beta-Si3N4 [P63/m], C on Si's site next to Ti on Si's site
functional: PBE0
remark: some electrons of C_Si–Ti_Si(-4) may be the host's own; C_Si–Ti_Si(-4) may not be converged
binding energy Eb (C_Si′′ + Ti_Si′′ ⇌ (C_Si-Ti_Si)′′′′, isolated defects minus complex): -0.15 eV

hexagonal Hf₂S [P6₃/mmc, no. 194], (0001) slab, outermost layer half a layer of S, subsurface Hf
functional: DFT (r2SCAN)
out-of-plane displacement of outer sulfur atoms (positive away from the slab centre): -0.16 Å

orthorhombic Mg₅Pd₆Si [Cmmm, no. 65], (001) slab, outermost layer 3 Pd, subsurface Mg₂Si and, on the other side, outermost layer 3 Mg, subsurface 3 Pd
functional: DFT (r2SCAN)
avg. surface energy γs: 1.48 J/m2
average tensile surface stress (τ11 + τ22)/2: 1.1 N/m

cubic Mn₂RuSi [F-43m, no. 216], (111) slab, outermost layer half a layer of Mn, subsurface Mn and Ru
functional: DFT (r2SCAN)
workfunction: 3.90 eV

trigonal AgMgGaF₆ [P-31c, no. 163], fluorine vacancy (V_F), at the chemical potential limit most favorable to the defect
functional: r2SCAN with HSE06 band edges
defect formation enthalpy with the Fermi energy at midgap: 2.39 eV

trigonal BaGaSnH [P3m1, no. 156], dysprosium-on-barium substitution (Dy_Ba), assuming phase equilibrium with the bulk decomposition products
functional: r2SCAN with HSE06 band edges
E_form at the VBM (q = +1): 1.04 eV
E_form at the VBM (q = 0): 1.85 eV

rutile GeO₂ [P4₂/mnm, no. 136], gallium–gallium defect pair (Ga_Ge–Ga_Ge)
functional: DFT (r2SCAN)
(-/2-) CTL above the VBM: 0.27 eV

triclinic Na₂S₂O₇ [P-1, no. 2], (100) slab, outermost layer O, subsurface NaO
functional: DFT (r2SCAN)
energy of occupied surface states above the valence band maximum: 0.32 eV
scalar surface stress ½ Tr f (positive if tensile): 0.3 N/m